HSE06+D3(BJ) predicts that S_O near the interface of monolayer MoS2 capped with amorphous HfO2 (6.0 Å into the amorphous HfO2 from interface 1, at a site bonded to 3 Hf) (remark: one site in one model; a metastable level; this method missed its lab check) has a trap level Et(+2/+1) measured from EV of the MoS2 monolayer of 1.64 eV, a (+2/+1) CTL below the CBM of monolayer MoS2 of 0.48 eV, a (+2/+1) charge transition level above the a-HfO2 VBM of 2.50 eV, a CTL (+2/+1) depth below the a-HfO2 CBM of 3.05 eV, a trap level Et(+1/0) measured from EV of the MoS2 monolayer of 0.43 eV and a (+1/0) CTL below the CBM of monolayer MoS2 of 1.69 eV.